Computed values

When MgZnIn4O8 in F-43m is calculated with PW91, the CBM effective mass is 0.19 m₀. When Al2PAs in R3m is calculated with LDA, the CBM effective mass is 0.33 m₀. We ran PBEsol on YAs3O8 in Cm and found that its CBM effective mass is 1.69 m₀. When ordered GeS₀.₂₅Se₀.₅Te₀.₂₅ in Pm, #6 (uniaxial strain ε = +1.5% along [010]) is calculated with LDA (remark: doubtful), the CBM effective mass is 0.27 m₀. We ran PBEsol on LaAl₂BO₆ in R32, #155 and found that its CBM effective mass is 0.45 m₀. When LiAl₅S₈ in F4̄3m, #216 is calculated with PBE (remark: doubtful), the CBM effective mass is 0.33 m₀. We ran rev-vdW-DF2 on ordered Sr₀.₅Ca₀.₅HfO₃ in Amm2, #38 and found that its CBM effective mass is 0.65 m₀. We ran LDA on ordered W₀.₅Mo₀.₅Se₁.₂₅Te₀.₇₅ in P3m1, #156 ([112̄0]–[11̄00] shear strain: +2.4%) (remark: doubtful: the gap is so narrow that the bands may be inverted) and found that its CBM effective mass is 0.68 m₀. When cubic boron arsenide in F4̄3m, #216 is calculated with GFN1-xTB (tight binding), the CBM effective mass is 0.35 m₀. When PbSnO₂ in P4mm, #99 is calculated with PBE, the CBM effective mass is 0.28 m₀. When ordered Mg₀.₂₅Cd₀.₅Zn₀.₂₅Te in Cm, #8 ([100]–[010] shear strain: +4.5%) is calculated with PBEsol, the CBM effective mass is 0.09 m₀. We ran PBEsol on InAlO₃ in I4/mcm, #140 and found that its CBM effective mass is 0.22 m₀. When ordered W₀.₅Mo₀.₅S₀.₅Te₁.₅ in P3m1, #156 (uniaxially strained by +2% along [112̄0], zero transverse strain) is calculated with LDA (remark: doubtful: the gap is so narrow that the bands may be inverted), the CBM effective mass is 0.56 m₀. When Ta3NbO10 in Pm (at 5 GPa) is calculated with PBE, the CBM effective mass is 0.56 m₀. When Si₂GeN₄ in P2₁/m, #11 (uniaxial strain ε = -2% along [100]) is calculated with PBE, the CBM effective mass is 0.50 m₀. When AlB₂N₃ in P6₃/mmc, #194 (under an applied pressure of 1.5 GPa) is calculated with PBE+D3(BJ), the CBM effective mass is 0.62 m₀. When ordered PbZr₀.₅Ti₀.₅O₃ in P4/mmm, #123 is calculated with PBEsol (remark: doubtful), the CBM effective mass is 0.74 m₀. When ordered InGa₀.₅Al₀.₅S₃ in P6̄m2, #187 (under an applied pressure of 1 GPa) is calculated with LAK, the CBM effective mass is 0.21 m₀. When LaBiSc2O6 in P-3m1 is calculated with PBEsol, the CBM effective mass is 0.51 m₀. We ran LDA on ordered CuGa₀.₅Al₀.₅Se₂ in I4̄, #82 and found that its CBM effective mass is 0.06 m₀. We ran PBEsol on Ba₃ZrTi₂O₉ in P4/mmm, #123 ([100]–[001] shear strain: +4.5%) and found that its CBM effective mass is 0.63 m₀. We ran PBEsol on half-Heusler ScNiSb (remark: doubtful: the gap is so narrow that the bands may be inverted) and found that its CBM effective mass is 0.80 m₀. We ran r2SCAN on LiCu3Al4O8 in C2 and found that its CBM effective mass is 0.61 m₀. We ran r²SCAN+D3(BJ) on ZrNBr (zirconium nitride bromide) in Pmmn, #59 (ε_biax = -0.8% in the (001) plane) and found that its CBM effective mass is 0.52 m₀. When ilmenite-type LiAsO3 in R-3 is calculated with r²SCAN+D4, the CBM effective mass is 0.56 m₀. We ran PBEsol on Al₃PAs₂ in P3m1, #156 and found that its CBM effective mass is 0.31 m₀. We ran PBE on ordered Mg₀.₄Zn₀.₆S₀.₂Te₀.₈ in Cm, #8 and found that its CBM effective mass is 0.13 m₀. We ran SCAN on Li₂SbAsO₆ in R3̄, #148 (R3̄ ordering, 100% unlike pairs) and found that its CBM effective mass is 0.47 m₀. When ScAlO₃ (scandium aluminate) in R3c, #161 is calculated with WC (remark: doubtful), the CBM effective mass is 2.73 m₀. We ran PBEsol on Ba2TiPbO6 in Fm-3m and found that its CBM effective mass is 0.37 m₀. We ran PBE+D3(BJ) on MgCdPI in P3m1 and found that its CBM effective mass is 0.08 m₀. When MgCdS2 in R-3m (-0.8% uniaxial strain along [11-20]) is calculated with GLLB-SC (remark: doubtful), the CBM effective mass is 0.33 m₀.